Within ωB97M-V/SMD//B3LYP-D4 with no outer waters, [Cr(H3SiO4)(OH)(H2O)4]+ in water (octahedral, quartet, ligand bound by 1 O, protonated at O ×3; ligand, in any protonation state: silicate) is found to have an intrinsic atomic orbital charge on Cr of 1.54 e, an intrinsic atomic orbital charge on the H3SiO4 ligand of -0.65 e, a mean intrinsic atomic orbital charge per water ligand of 0.16 e, an intrinsic atomic orbital charge on the hydroxide ligand of -0.53 e, an intrinsic atomic orbital charge on the most positive H of 0.443 e and a spin population on Cr of 2.89.